DFT results

1. amorphous HfO2 with 6.7 OH per nm², tetrakis(dimethylamido)hafnium adsorbed on a full inhibitor layer of methoxytrimethylsilane (bound by SiMe3(OMe) + H* → SiC3H9* + CH4O; 2.5 per nm²), 1.19 nm² cell, gas at 10 Pa: transition-state theory on optB88-vdW//r²SCAN+rVV10 (remark: not checked against measurements; one patch of a glass that a learned potential made; with estimated vibrations) log10 of the equilibrium fractional coverage by the intact molecule, ignoring reactions (250 °C) -4.9
2. Si at the Cu/TaN coincidence phase boundary, (111) plane of Cu against the Ta-terminated (0001) plane of WC-type TaN, solute coverage 1 atom per 0.66 nm², 4:3 coincidence cell, 30° rotation, TaN strained -0.6% and -0.6%: RPBE (remark: the same calculation in r2SCAN missed its lab check; an idealized interface, with no sites tried inside the TaN; the conductor would break within itself first) Rice-Wang change in the work of separation per solute atom (negative if embrittling) (solute on the Cu fracture surface) 0.24 eV
3. the reaction Al(CH3)I2* → AlI2* + CH3* on Al/Sc-terminated Al3Sc(111): harmonic transition-state theory on optB88-vdW//rev-vdW-DF2 (remark: the same calculation in rev-vdW-DF2 missed its lab check on barriers) log10 of the forward rate constant in s⁻¹ (200 °C) 1.7, log10 of the forward rate constant in s⁻¹ (300 °C) 3.5, log10 of the forward rate constant in s⁻¹ (400 °C) 4.7, log10 of the backward rate constant in s⁻¹ (300 °C, per site at unit coverages) 7.8, log10 of the reaction probability per collision from the gas (300 °C) 0.0
4. *SiO → *O + *Si on Ru(0001), Si precoverage 15.7 atoms/nm², slab area 1.02 × 10⁻¹⁴ cm² per cell: optB88-vdW//rev-vdW-DF2 (remark: not checked against measurements; the layer is metastable) reaction energy (each species adsorbed separately) 0.27 eV
5. aqueous Si-Br bond breaking on post-halogen-etch Si (Si(SiH3)3-Br cluster) with HF as the attacking species, 3 extra explicit H2O, [etchant] = 1 M, associative pathway: DLPNO-CCSD(T)/CBS//B3LYP-D4 plus ωB97M-V/SMD solvation (remark: this method missed its lab check; the change with temperature is unreliable; rough, as its top isn't a saddle) log10 of the Eyring rate per bond in s⁻¹ (80 °C, 1 mol/L of etchant) 4.1
6. Si(110), with one H on each top Si atom, etch step H2O2(g) → H2O (near the surface, with no covalent bond to it) + O (on the site's own Si and its neighbour Si), with the surface's Si-Si parted (the first reaction of H2O2 near the Si-Si back bond of (*Si)(*SiH)2Si(OH)), 1.25 nm² cell: HSE06-D3(BJ)//r²SCAN+rVV10 (remark: its k-points omit Γ, so the gap may be too wide) calculated gap of the thin slab with its surface states (before the step) 2.51 eV, highest occupied level of the slab (before the step, relative to vacuum) -5.63 eV, lowest unoccupied level of the slab (before the step, relative to vacuum) -3.12 eV, calculated gap of the thin slab with its surface states (at the transition state) 1.60 eV, calculated gap of the thin slab with its surface states (with the products adsorbed) 2.48 eV
7. rutile TiO2 with 2 Sc_Ti and 1 V_O per 12-f.u. cell, most stable configuration found, fully relaxed, Pm symmetry, ideal rutile axes, a ≤ b: PBEsol on r²SCAN+rVV10 geometries (remark: not checked against measurements; the rutile cell can't hold a distortion that may lower it) mean Born effective charge of Sc along a 4.23 e, mean Born effective charge of Sc along b 4.23 e, mean Born effective charge of Sc along c 5.15 e, mean Born effective charge of Ti along a 5.62 e, mean Born effective charge of Ti along b 5.62 e, mean Born effective charge of Ti along c 6.50 e
8. amorphous In-Ga-Zn-O (In:Ga:Zn = 10:1:1), O atom (bonded to 3 In and 1 Ga at 1.87 to 2.25 Å), melt-quench model no. 1, without defects: HSE06 on r²SCAN geometries (remark: such values missed their lab check; a learned potential made the glass) quadrupole coupling C_Q of ¹⁷O 1.69 MHz
9. Ta2N [P-31m], Sn migration by the interstitial mechanism: optB86b-vdW on r²SCAN geometries (remark: not checked against measurements) migration barrier (within the (001) plane) 1.34 eV, migration barrier (in all three dimensions) 2.81 eV, solution energy at the highest saddle (against bulk Sn) 10.18 eV
10. gas-phase dissociation CuCp(CNMe) → CuCp + CNMe, CNMe: methyl isocyanide: r²SCAN-D4//ωB97X-D3(BJ) (remark: not checked against measurements) bond dissociation energy at 0 K 2.71 eV
11. Cl-adsorbed InP(110) (θ = 4.1 Cl/nm², initially adsorbate-free surface), reaction 1/2 Cl2(g) → Cl(surface), periodic surface cell, 1.47 nm² in area: r²SCAN+rVV10 (remark: this method missed its lab check on metals; a rebuilt layer, which a real surface needn't reach) mean reaction energy (from zero up to this coverage) -2.03 eV, mean reaction energy (from 2.7 per nm² up to this coverage) -2.35 eV
12. gaseous MnCl(CO)4⁻, doublet, anion of: tetracarbonylchloromanganese: ωB97X-D3(BJ) Hirshfeld charge on the Mn atom -0.10 e, Hirshfeld charge on the Cl atom -0.40 e, least positive Hirshfeld charge on one carbonyl ligand -0.17 e, most positive Hirshfeld charge on one carbonyl ligand -0.08 e, Hirshfeld spin population on the Mn atom 0.74, Hirshfeld spin population on the Cl atom 0.06
13. an adlayer of CH3C on Al/Ir-terminated IrAl(110), 1.02 nm² cell: optB88-vdW//rev-vdW-DF2 (remark: not checked against measurements; at best metastable in rev-vdW-DF2; a forced packing, past saturation) mean formation energy per adsorbate (11.7 per nm², against CH4(g) and H2(g)) 3.17 eV
14. adsorbate-free amorphous Al2O3, reaction MoCl5 → MoCl4* + Cl* at a full inhibitor layer of (dimethylamino)trimethylsilane (bound by SiMe3(NMe2) → SiC4H12N* + CH3*; 0.9 per nm²), lateral cell area 1.11 nm², under 10 Pa of gas: transition-state theory on optB88-vdW//r²SCAN+rVV10 (remark: not checked against measurements; an unconfirmed saddle; one patch of a glass that a learned potential made; the product can fall back, so it assumes a further step that takes 1 s; with estimated vibrations) log10 of the net rate per site in s⁻¹, ignoring competing reactions (250 °C) -0.8, log10 of the net rate per site in s⁻¹, ignoring competing reactions (400 °C) -3.4, log10 of the net rate per site in s⁻¹, ignoring competing reactions (550 °C) -5.3
15. amorphous In-Ga-Zn oxide (In:Ga:Zn = 1:1:2), H atom (neighbours Zn at 1.70 Å (which has 3 O), Zn at 1.86 Å (4 O); nearest O at 2.51 and 2.54 Å; H at 2.27 Å) with the most spin in its sphere at an O vacancy holding two H (charge +1; as two H on metals; the missing O was bonded to 1 Ga and 2 Zn; nearest metals Ga at 1.9 Å, Zn at 2.0 Å, Zn at 2.2 Å, Zn at 3.2 Å and Ga at 3.3 Å): DFT-r2SCAN (remark: a learned potential made the glass; the structure isn't a minimum in HSE06; this form is never the stable one in HSE06) net s spin on the atom (in its PAW sphere) 0.173 electrons
16. amorphous SiO2 with 4.1 OH per nm², C atom (in a molecule with no bond to the surface; bonded to O and 2 C) of intact adsorbed acetone, coverage 0.69 per nm²: HSE06 ΔSCF on r²SCAN+rVV10 geometries (remark: not checked against measurements; one small patch, and a learned potential made the glass; the surface is metastable, as it has a lower form; at best metastable, as a reacted form is lower; less sure, as electrons probably drifted into a level that the hole pulls down) core-level C 1s binding-energy shift (relative to C bonded to O and 2 C in gaseous acetone) 0.59 eV
17. amorphous InGaZnO4 quenched at 3 K/ps, Zn atom (bonded to 5 O at 2.00 to 2.30 Å), melt-quench model no. 8, without defects: DFT-r2SCAN (remark: such values missed their lab check; a learned potential made the glass) quadrupole coupling C_Q of ⁶⁷Zn -20.5 MHz, field-gradient asymmetry η 0.69
18. the gas-phase ligand exchange GaF3 + AlH3 → GaHF2 + AlH2F: ωB97M-V//ωB97X-D3(BJ) (remark: not checked against measurements) reaction enthalpy at 298 K -137.6 kJ/mol, Gibbs energy of reaction at 100 °C and 1 bar -144.7 kJ/mol, Gibbs energy of reaction at 200 °C and 1 bar -146.6 kJ/mol, Gibbs energy of reaction at 300 °C and 1 bar -148.5 kJ/mol, Gibbs energy of reaction at 400 °C and 1 bar -150.3 kJ/mol
19. gas-phase dissociative ionization e⁻ + GeCl2(NMe2)2 → GeCl2(NMe2)⁺ + NMe2 + 2 e⁻: B2GP-PLYP-D3(BJ)//ωB97X-D3(BJ) (remark: not checked against measurements) thermochemical threshold energy at 0 K 10.36 eV
20. gas-phase DEA pathway of Mo(OH)2 with Mo(OH)⁻ as the ionic fragment and OH as the neutral fragment: ωB97M-V//ωB97X-D3(BJ) (remark: not checked against measurements) thermochemical threshold energy at 0 K 3.53 eV
21. free-standing (001) slab of monoclinic (P21/c) Hf0.5Zr0.5O2 with 6 cation layers, alternate-plane Hf/Zr ordering, 1×2 lateral supercell, bare surfaces: LDA on r²SCAN+rVV10 geometries (remark: not checked against measurements) surface energy (mean of both faces) 1.78 J/m2, energy relative to the bulk monoclinic (P21/c) phase 493.6 meV per cation, energy of the crystal that it was cut from relative to the bulk monoclinic (P21/c) phase 0.3 meV per cation, magnitude of the difference between its faces' vacuum levels 0.00 eV
22. gaseous GaMe3(C2H4), name: (ethylene)trimethylgallium: ωB97X-D3(BJ) Hirshfeld charge on the Ga atom 0.43 e, Hirshfeld charge on each methyl ligand -0.20 e, Hirshfeld charge on the ethylene ligand 0.16 e
23. Ir(111) slab with a p(2×2) array of O adatoms in threefold fcc positions (¼ monolayer), surface O atom (bonded to Ir, and to Si of the adsorbate; 0.8 Å above the adsorbate-free surface's top heavy atom) beside intact adsorbed SiF2, coverage = 0.98/nm2: RPBE ΔSCF on r²SCAN+rVV10 geometries (remark: its lab check passed, but had no case like this; a bond of the surface opens) core-level O 1s binding energy (from the Fermi level, calibrated to one measured line) 529.00 eV
24. aqueous reaction Hf(OH)3-OSi(OH)3 + F⁻ (Hf–O cleavage, Hf silicate cluster model), 3 additional explicit water molecules, 1 M etchant, pathway in which the metal first binds the incoming group: ωB97M-V/SMD//B3LYP-D4 (remark: this method missed its lab check; includes the metal's uptake of water; the metal may hold too few waters; forms with a further bridge, which can be much lower, were left out) Gibbs energy of the product complex relative to the separated reactants (25 °C) -49.3 kJ/mol
25. reaction Co(EtCp)2* → Co(EtCp)* + (EtCp)* on Al/Co-terminated CoAl(110): RPBE//rev-vdW-DF2 (remark: DFT didn't follow the whole path; the reactant is unbound in this method, so this means little) activation barrier from the adsorbed reactant 1.05 eV
26. gas-phase reaction SiCl(CH3)3 + SiF(OSiH3)3 → SiF(CH3)3 + SiCl(OSiH3)3, second reactant: a molecular model of a fluoride; surface modeled: silica: transition-state theory with Eckart tunneling on PBE0-D3(BJ)//ωB97X-D3(BJ) (remark: not checked against measurements) log10 of the rate constant in cm³ molecule⁻¹ s⁻¹ (100 °C, high-pressure limit) -38.1, log10 of the rate constant in cm³ molecule⁻¹ s⁻¹ (200 °C, high-pressure limit) -33.4, log10 of the rate constant in cm³ molecule⁻¹ s⁻¹ (300 °C, high-pressure limit) -30.3, log10 of the rate constant in cm³ molecule⁻¹ s⁻¹ (400 °C, high-pressure limit) -28.1
27. bare β-Si3N4 (0001) surface, C atom (bonded to 2 C and O, and to N of the surface) of intact adsorbed acetylacetone (enol), coverage = 0.67/nm2: r²SCAN ΔSCF on r²SCAN+rVV10 geometries (remark: its lab check passed, but had no case like this; the surface is metastable, as it has a lower form; at best metastable, as a reacted form is lower) core-level C 1s binding energy (from the vacuum level of the adsorbate-free surface, calibrated to one measured line) 293.80 eV
28. pristine (100) surface of TiN, reaction Si2Cl6 → Si(SiCl3)Cl2* + Cl*, lateral cell area 1.16 nm², under 10 Pa of gas: transition-state theory on optB88-vdW//r²SCAN+rVV10 (remark: r2SCAN+rVV10 missed its lab check on sticking probabilities; a lower path may exist; an unconfirmed saddle; the adsorbed molecule has a nearly broken bond; the product can fall back, so it assumes a further step that takes 1 s; the product is barely a minimum; with estimated vibrations) log10 of the net rate per site in s⁻¹, ignoring competing reactions (150 °C) -3.2, log10 of the net rate per site in s⁻¹, ignoring competing reactions (250 °C) -2.7, log10 of the net rate per site in s⁻¹, ignoring competing reactions (350 °C) -2.3, log10 of the net rate per site in s⁻¹, ignoring competing reactions (450 °C) -2.0
29. reaction MoOCl4* + Zn* → MoOCl3* + ZnCl* on the Mo(110) surface: harmonic transition-state theory on r²SCAN+rVV10//rev-vdW-DF2 (remark: the same calculation in rev-vdW-DF2 missed its lab check on barriers; only an estimate, as no saddle converged) log10 of the forward rate constant in s⁻¹ (200 °C, per site at unit coverages) 11.7, log10 of the forward rate constant in s⁻¹ (300 °C, per site at unit coverages) 11.8, log10 of the forward rate constant in s⁻¹ (400 °C, per site at unit coverages) 11.9, log10 of the backward rate constant in s⁻¹ (300 °C, per site at unit coverages) 7.6
30. a-InZnO (In:Zn = 1:3), O atom (neighbours Zn at 1.95 Å (which has 3 O), Zn at 1.98 Å (4 O), In at 2.09 Å (5 O), In at 2.13 Å (6 O); 2.78 Å from the defect) at an O vacancy (charge 0; the missing O was bonded to 2 In and 2 Zn; nearest metals Zn at 1.6 Å, In at 2.0 Å, Zn at 2.2 Å, In at 2.6 Å and Zn at 2.7 Å): HSE06 on r²SCAN geometries (remark: such values missed their lab check; a learned potential made the glass; it may ionize in a larger cell) quadrupole coupling C_Q of ¹⁷O 4.41 MHz, field-gradient asymmetry η 0.38
31. the gas-phase reaction MoOF4 + SiH3OH → Mo(OSiH3)(OH)F4, second reactant: a molecular model of a lone silanol, in its smallest model; surface modeled: silica: r²SCAN-D4//ωB97X-D3(BJ) (remark: not checked against measurements) reaction enthalpy at 298 K -5.3 kJ/mol
32. CoSi [P213], free-standing 0.81 nm diameter [110] nanowire, 30 atoms per repeat, as Co15Si15: PBEsol on rescaled r²SCAN geometries (remark: this method missed its lab check on elements' work functions) work function 4.68 eV